Within r2SCAN+rVV10, a surface Mo atom (bonded to 10 Mo, and to Al of the adsorbate; level with the adsorbate-free surface's top heavy atom) beside intact adsorbed AlHMe2 on Mo(110) (clean surface) (coverage 0.89 per nm²) (remark: partly dissociated, with a bond stretched by over 18%; at best metastable, as a reacted form is lower) is found to have a shortest bond length Mo-Mo of 2.63 Å, a longest bond length Mo-Mo of 3.25 Å and a bond length Mo-Al (to the adsorbate) of 2.77 Å.